Simulation summary

Calculations on an O atom (bonded to 1 Ga and 3 Zn; 2.89 Å from the defect) at an O vacancy holding two H (charge +2; as one H on metal and a hydroxyl; the missing O was bonded to 1 In, 1 Ga and 1 Zn; nearest metals Ga at 2.1 Å, Zn at 2.5 Å, In at 2.7 Å, Zn at 3.3 Å and Ga at 3.5 Å) in amorphous In-Ga-Zn oxide (In:Ga:Zn = 1:3:6) with r2SCAN (remark: not checked against measurements; a learned potential made the glass; without the cell's charged background, about 0.2 eV higher per unit of positive charge; with the core hole its sign may differ) yield an initial-state O 1s core-level shift (CLS) from the mean O binding energy in the defect-free film of 0.38 eV and an O 1s BE shift (initial state only, same atom, defective minus pristine) of 0.02 eV. Calculations on an O atom (bonded to 2 In and 1 Ga; 2.60 Å from the defect) at interstitial H (charge -1; as H on metal; nearest metals Ga at 1.7 Å, In at 2.0 Å, Ga at 2.7 Å, In at 3.3 Å and In at 3.3 Å) in amorphous In-Ga oxide (In:Ga = 1:1) with r2SCAN (remark: not checked against measurements; a learned potential made the glass; usually not the lowest form at this charge; without the cell's charged background, about 0.2 eV higher per unit of positive charge; with the core hole its sign may differ) yield an initial-state O 1s core-level shift (CLS) from the mean O binding energy in the defect-free film of -0.35 eV and an O 1s BE shift (initial state only, same atom, defective minus pristine) of -0.19 eV.